DFT results

At the r2SCAN level, Rb3B6O10Br (space group R3m) shows an average Bader volume of Rb of 25.1 Å³, an average Bader volume of B of 1.4 Å³, an average Bader volume of O of 15.0 Å³ and an average Bader volume of Br of 43.1 Å³.
According to r2SCAN, Dy3Ni6Al2 (space group Im-3m) has a N(EF) of 0.56 per eV per atom.
At the r²SCAN+rVV10 level, Fr2KSbI6 (space group Fm-3m) shows an E_f of -1.17 eV per atom.
According to HSE06, C4H5LiO6 (space group P21) has a calculated bandgap energy of 6.32 eV.
At the r²SCAN+rVV10 level, CaLaAuTe3 (space group Cmcm) shows a bulk modulus B of 42 GPa.
At the HSE06 level, FrYCuS3 (space group Cmcm) shows a calculated Eg (direct) of 1.13 eV.
At the r2SCAN level, SrMg3Pt (space group P2_1/m) shows a CIE L* of 86, a CIE a* of 1, a CIELAB yellow-blue coordinate b* of 4 and a chroma in the CIE L*a*b* colour space of 4.
At the r2SCAN level, Ca5Au2 (space group C2/c) shows an E_f of -0.57 eV per atom.
According to r2SCAN, Sr6AgZn5 (space group Cmmm) has a N(EF) of 0.66 per eV per atom.
According to r2SCAN, WCo3 (space group I4/mmm) has an electric field gradient Vzz at W of 0.21 ×10²¹ V/m² and a η of the EFG at W of 0.00.
At the HSE06 level, NaPt(SO4)2 (space group C2/m) shows a calculated bandgap energy of 2.72 eV.
At the r2SCAN level, Nb4SiC2As (space group P-6m2) shows an electric field gradient Vzz at Si of -4.26 ×10²¹ V/m², a η of the EFG at Si of 0.00, an electric field gradient Vzz at C of 0.15 ×10²¹ V/m², a η of the EFG at C of 0.00, an electric field gradient Vzz at As of -4.27 ×10²¹ V/m² and a η of the EFG at As of 0.00.
According to r2SCAN, CrRhPt (space group I4mm) has a N(EF) of 0.61 per eV per atom.
At the r2SCAN level, Sr2MnUS5 (space group Cmc21) shows an unsigned on-site spin magnetic moment (Mn, w/ SOC) of 4.04 μ_B and an unsigned on-site spin magnetic moment (U, w/ SOC) of 1.73 μ_B.
At the r2SCAN level, Ca2RhAs2 (space group C2/m) shows an unscreened plasma frequency of 2.27 eV, a √⟨v_F²⟩ of 3.36 ×10⁵ m/s, a resistivity–mean free path product (ρλ) of 35.4 ×10⁻¹⁶ Ω m², a lowest plasma frequency ωp of 1.44 eV, a maximum plasma frequency of 2.72 eV and a product of bulk resistivity and mean free path (ρ0λ) along the optimal axis of 26.0 ×10⁻¹⁶ Ω m².
According to r2SCAN, FrAuH3 (space group I4/mmm) has a nearest-neighbour bond length d(Au–H) of 1.64 angstrom and a nearest-neighbour bond length d(Fr–H) of 3.34 angstrom.
At the r2SCAN level, Ta2MnFe3 (space group P6_3/mmc) shows a calculated bandgap energy of 0.00 eV.
According to r2SCAN, Sc3Ag2In (space group P4/mmm) has a N(EF) of 0.71 per eV per atom.
According to r2SCAN, PdCuAuAl (space group F-43m) has an average Bader volume of Pd of 18.4 Å³, an average Bader volume of Cu of 11.0 Å³, an average Bader volume of Au of 21.5 Å³ and an average Bader volume of Al of 6.3 Å³.
At the r2SCAN level, VMoPt2 (space group Cmmm) shows a N(EF) with SOC of 0.79 per eV per atom.
At the r2SCAN level, Ti5CrCo6 (space group Cmmm) shows a volume per atom of 13.1 A^3/atom.
According to r2SCAN, Tl2RuBr2F4 (space group P-1) has a θCW of -32 K.
According to r²SCAN+rVV10, La2OBr3 (space group C2/m) has an electric field gradient Vzz at O of -0.99 ×10²¹ V/m², a η of the EFG at O of 0.64, an O quadrupolar coupling constant CQ (absolute value) of 0.612 MHz and a frequency of the uppermost O NQR line of 0.172 MHz.
According to r²SCAN+U shifted to the HSE06 gap, Mn3O4 (space group Pbcm) has a calculated energy difference ΔE (absorption onset minus band gap) of 0.05 eV, an optical absorption edge at 10 μm⁻¹ (direct transitions only) of 2.75 eV, a direct contribution to the absorption coefficient at 589 nm of 0.00 per μm and an ideal PCE at 0.5 μm absorber thickness (direct transitions only) of 10.7 %.